Computed values

SrMg2Sb2 in P-3m1, -1% biaxial strain in the (0001) plane; GGA-PBEsol; strain normal to the (0001) plane 0.665 %
bulk Janus 2H-MoSSe, +2% biaxial strain in the (0001) plane; rev-vdW-DF2; strain normal to the (0001) plane -0.864 %
InAlP2 in P3m1, -3% biaxial strain in the (0001) plane; GGA-PBEsol; strain normal to the (0001) plane 1.680 %
tantalum niobium nitride Ta$_2$NbN$_3$ in No. 155, +3.6% biaxial strain in the (0001) plane; r²SCAN; strain normal to the (0001) plane -1.114 %